{"compound": "Mg2ZnCdO4", "space_group": "C2/m", "method": "HSE06", "remark": "doubtful: it includes the strain energy of another functional's geometry", "enthalpy of formation [eV atom⁻¹]": -1.99}
{"compound": "trigonal Al3 Ca3 O14 Sn2 Ta1", "space_group": "#150", "method": "PBEsol", "enthalpy of formation [eV atom⁻¹]": -2.68}
{"compound": "tetragonal Cr1 Cs4 S4", "space_group": "#121", "method": "PBEsol", "enthalpy of formation [eV atom⁻¹]": -1.02}
{"compound": "cubic Fe1 Ga1 Mn1 Mo1", "space_group": "#216", "method": "vdW-DF-C09", "enthalpy of formation [eV atom⁻¹]": -0.09}
{"compound": "tetragonal Fe1 Mg2 N1 Pd1", "space_group": "#123", "method": "HSE06", "remark": "doubtful: it includes the strain energy of another functional's geometry", "enthalpy of formation [eV atom⁻¹]": -0.41}
{"compound": "hexagonal Au1 C2 Ge1 W4", "space_group": "#187", "method": "LDA", "enthalpy of formation [eV atom⁻¹]": 0.11}
{"compound": "cubic Ag1 Ru7", "space_group": "#225", "method": "revTPSS", "remark": "doubtful: it includes the strain energy of another functional's geometry", "enthalpy of formation [eV atom⁻¹]": 0.37}
{"compound": "orthorhombic Cu1 Mn1 Sn1", "space_group": "#62", "method": "r2SCAN", "enthalpy of formation [eV atom⁻¹]": 0.07}
{"compound": "LuSeCl", "space_group": "Pmmn", "method": "PET-OMat-S+D3(BJ) (machine-learned potential)", "enthalpy of formation [eV atom⁻¹]": -2.17}
{"compound": "InCuO", "space_group": "R-3m", "method": "HSE06", "remark": "doubtful: it includes the strain energy of another functional's geometry", "enthalpy of formation [eV atom⁻¹]": -0.40}
{"compound": "tetragonal Co9 Fe1 Ti2", "space_group": "#123", "method": "optPBE-vdW", "remark": "doubtful: it includes the strain energy of another functional's geometry", "enthalpy of formation [eV atom⁻¹]": -0.16}
{"compound": "monoclinic Hg1 Li2 S3 Se1 Si1", "space_group": "#9", "method": "PBEsol", "enthalpy of formation [eV atom⁻¹]": -0.83}